{"formula": "HoIn", "sg": "Pm-3m", "xc": "r²SCAN", "K_0 [GPa]": 64}
{"formula": "ZrNb5C5", "sg": "C2/m", "case": "(20-1) surface", "xc": "r²SCAN", "surface energy σ [J m-2]": 1.93}
{"formula": "orthorhombic LiAlAs2 (lithium aluminum arsenide)", "sg": "#29", "xc": "r²SCANh", "clamped-ion dielectric permittivity ε(∞)": 11.43, "min. optical phonon freq. (Γ point) [cm^-1]": 64, "frequency of the highest optical mode at the Γ point (LO–TO splitting included) [cm^-1]": 408}
{"formula": "cubic SrVO3", "sg": "Pm-3m", "xc": "GGA-PBEsol", "formation energy [eV per atom]": -2.87}
{"formula": "triclinic Cu3Mo2O9 (copper molybdenum oxide)", "sg": "#2", "xc": "r²SCAN+U", "K_0 [GPa]": 40}
{"formula": "columbite-type ZnV2O6", "case": "temperature: 300", "xc": "HSE", "lattice part of the thermal conductivity parallel to c at room temperature (Boltzmann transport theory, HSE06 hybrid DFT) [W/m-K]": 3.10}
{"formula": "tetragonal Sr3SiO5", "sg": "#130", "xc": "r²SCAN", "formation energy [eV per atom]": -3.22}
{"formula": "olivine-type Ca2GeS4", "xc": "r²SCAN+rVV10", "mean atomic volume [Å³ per atom]": 25.0}
{"formula": "rhombohedral CoAlO3 (cobalt aluminum oxide)", "sg": "#161", "xc": "fully quasi-harmonic phonons in HSE06 (with r²SCAN's k-mesh correction)", "average linear thermal expansion coefficient at room temperature (HSE06, full QHA) [ppm/K]": 4.9}
{"formula": "rhombohedral Mg2PbN (magnesium lead nitride)", "sg": "#166", "xc": "r²SCAN", "total magnetic moment per atom [μB/atom]": 0.00}
{"formula": "cristobalite-type BAsO4", "case": "temperature: 300", "xc": "r²SCAN", "LTC in the direction of easiest heat flow at room temperature from the phonon Boltzmann equation at the r2SCAN level [W/m-K]": 45.13, "direction-averaged phonon thermal conductivity of the isotopically pure crystal at room temperature from the Boltzmann transport equation with r2SCAN [W/m-K]": 42.71, "proportion of heat-carrying phonon scattering due to four-phonon interactions in an r2SCAN BTE calculation at room temperature [%]": 10.3, "phonon mean free path at 50% cumulative lattice thermal conductivity at room temperature (BTE, r2SCAN) [nm]": 81.8, "lattice thermal conductivity along the a axis at room temperature from the Boltzmann transport equation with r2SCAN [W/m-K]": 45.13, "r2SCAN lattice thermal conductivity κ_L in the b direction at room temperature from the phonon Boltzmann equation [W/m-K]": 45.13}
{"formula": "monoclinic ordered Hf0.5Ti0.5O2", "sg": "#4", "xc": "r²SCAN", "crystallographic density D_x [g/cm³]": 7.85, "decomposition energy (negative if stable) [meV atom⁻¹]": 70, "E_coh [eV per atom]": 7.23, "observed": "Hf0.5Ti0.5O2 (Pbcn): density = 7.21 g/cm³"}